Calculated properties

triclinic Cd3Hg3S2Se4 (P1); DFT-PBEsol; vt (polycrystal): 1.505 km/s; Debye temperature from elastic constants: 167.8 K
tetragonal MnCo2CuN (P4/mmm); DFT-PBEsol; vt (polycrystal): 3.369 km/s; Debye temperature from elastic constants: 518.6 K
triclinic SrAgI5Br (P1); PET-OMAD-S (machine-learned potential); vt (polycrystal): 0.949 km/s; Debye temperature from elastic constants: 92.11 K
Cs2SrZn2Se3S (Cm); DFT-PBEsol; vt (polycrystal): 1.806 km/s; Debye temperature from elastic constants: 193.1 K